an unsupported (100) nanosheet comprising 8 cationic layers of t-ZrO2 (P42/nmc) (indexed with a = 3.6 Å, b = 3.6 Å, c = 5.2 Å, coverage of 4 H2O per 37 Å² on each surface) was studied in PBEsol on r2SCAN+rVV10 geometries (remark: the same calculation in r2SCAN+rVV10 missed its lab check), where its γ_surf (mean of both faces, relative to the crystal and free H2O at 0 K) equals -0.55 J m⁻².
an isolated slab with 8 metal-atom layers built from bulk P21/c HfO2 in the (110) orientation (1 NH3 adsorbed on each surface per 38 Å² cell) was studied in r2SCAN+rVV10 (remark: not checked against measurements), where its γ_surf (mean of both faces, relative to the crystal and free NH3 at 0 K) equals 1.19 J m⁻², its relative energy (references: bulk monoclinic P21/c and free NH3, 0 K) equals 352.9 meV per cation and its integral adsorption energy per NH3, starting from the uncovered film (negative for exothermic uptake) equals -1.669 eV.